the elementary step SiClN(C(CH3)(NCH3))(CH3)* → SiN(C(CH3)(NCH3))(CH3)* + Cl* on CsCl-structured RuSi(110) with mixed Ru/Si termination was studied in RPBE//rev-vdW-DF2 (remark: the surface itself rearranges), where its activation energy from the adsorbed reactant equals 1.02 eV.
The adsorbed product of the step Ti(NMe2)4 → Ti(NMe2)3* + NMe2* on bare Mo(110) surface (adsorbed at a surface density of 0.89 × 10¹⁴ per cm²) was studied in r²SCAN on r²SCAN+rVV10 geometries (remark: the product may have lower forms), where its WF after adsorption equals 2.99 eV.
Within r²SCAN+rVV10, one Ir atom on free-standing monolayer 1H-MoS2 with O substituting both S atoms of one column (at the highest point of the minimum-energy path through the sheet) is found to have a d_min(Ir–Mo) of 2.31 Å and an energy penalty for distorting the sheet of 7.21 eV.
Within rev-vdW-DF2, the reaction CH2OH* → CHOH* + H* on Si-terminated tetragonal MoSi2(112) (remark: not checked against measurements; the surface itself rearranges) is found to have a ΔE of reaction with adsorbates at infinite separation of 0.19 eV.
the aqueous cleavage of the Si-O bond of Si(OSiH3)3-OSiH3 (a cluster model of SiO2) by H3PO4 (3 further explicit waters, etchant at 1 mol/L, associative path) was studied in ωB97M-V/C-PCM//B3LYP-D4 (remark: this method missed its lab check), where its activation free energy at 25 °C (largest rise from the reactants or any earlier minimum) equals 76.2 kJ mol⁻¹ and its log10(k_Eyring/s⁻¹) per bond at 25 °C with 1 mol/L etchant equals -0.6.
Within HSE06 on r²SCAN geometries, an O atom (bonded to 3 In and 1 Zn; 3.77 Å from the defect) at interstitial H (charge -1; as H on metal; nearest metals Ga at 1.8 Å, In at 1.8 Å, Zn at 2.9 Å, In at 3.0 Å and In at 3.3 Å) in In-Ga-Zn oxide (amorphous, 3:1:2 metal atomic ratio) (remark: such values missed their lab check; a learned potential made the glass; usually not the lowest form at this charge) is found to have a ¹⁷O QCC (C_Q) of -1.18 MHz.
Within ωB97M-V//ωB97X-D3(BJ), the gas-phase dissociative ionization e⁻ + CH2=CHCN → C2H3 + CN⁺ + 2 e⁻ (parent molecule: acrylonitrile) is found to have a thermochemical reaction threshold ΔE(0 K) of 19.75 eV.
An O atom (neighbours Ga at 1.80 Å (which has 4 O), Ga at 1.86 Å (3 O), Zn at 2.03 Å (5 O); 3.07 Å from the defect) at an O vacancy (charge +1; the missing O was bonded to 2 Ga and 1 Zn; nearest metals Ga at 1.7 Å, Ga at 2.9 Å, Zn at 3.0 Å, Ga at 3.0 Å and Ga at 3.7 Å) in amorphous ternary oxide containing gallium and zinc in a mole ratio of 1 to 1 was studied in r2SCAN (remark: a learned potential made the glass; this form is never the stable one in HSE06), where its s-channel spin population in the atom's projector augmented-wave sphere equals 0.006 electrons and its n_p↑ − n_p↓ within the atomic PAW sphere equals 0.044 electrons.
Within transition-state theory on HSE06-D3(BJ)//r²SCAN+rVV10, the etch step (*NH)(*O)2SiF + H2O(g) → (*NH)(*O)SiF(OH) + *OH (H2O breaking the Si-O back bond; NH in place of one of the site's O neighbours) on α-cristobalite SiO2 cut along the (101) plane and hydroxylated to 4.9 Q³ Si–OH groups per nm² (simulation box with 1.63 nm² in-plane area) (remark: r2SCAN+rVV10 missed its lab check on barriers; a higher saddle may lie on the way) is found to have a base-10 logarithm of the reaction rate in s⁻¹ per unoccupied site, starting from the gaseous reactant at 1 Torr and 25 °C of -18.4, a base-10 logarithm of the reaction rate in s⁻¹ per unoccupied site, starting from the gaseous reactant at 1 Torr and 250 °C of -9.8, a base-10 logarithm of the reaction rate in s⁻¹ per unoccupied site, starting from the gaseous reactant at 1 Torr and 600 °C of -5.1, a log10 of the elementary-step rate constant in s⁻¹ from the adsorbed state at T = 25 °C of -18.0, a log10 of the elementary-step rate constant in s⁻¹ from the adsorbed state at T = 250 °C of -5.3 and a log10 of the elementary-step rate constant in s⁻¹ from the adsorbed state at T = 600 °C of 1.4.
Tc on Hf's site in baddeleyite-type HfO2 (net spin 3 μB at charge 0 and 2 μB at charge -1) was studied in HSE06 (remark: such values missed their lab check), where its free-to-bound emission linewidth at 0 K (electron capture in charge state 0) equals 0.53 eV.
Within HSE06 on r²SCAN+rVV10 geometries, tetragonal (P42/nmc) Hf0.5Zr0.5O2 with La on 12.5% of the cation sites and F on 6.25% of the anion sites (stress-free, one quasi-random Hf14Zr14La4O60F4 cell) (remark: not checked against measurements; the tetragonal cell is distorted, and is tetragonal only on average) is found to have a highest occupied level relative to that of the polar Pca2_1 phase, aligned at the anions of -0.08 eV and a conduction band minimum relative to that of the polar Pca21 phase (aligned at the anions) of 0.02 eV.
The Sc-vacancy pair (ScGa–VN) in wurtzite gallium mononitride (net magnetization 0 μB (q = +1), 1 μB (q = 0)) was studied in HISS + one-dimensional multiphonon theory with HSE06 coupling (remark: from an extrapolated curve; other routes probably dominate; such values missed their lab check badly, and real capture can be far faster), where its electron capture cross section by direct multiphonon emission at room temperature for the defect in charge state +1 equals 1.7e-16 cm².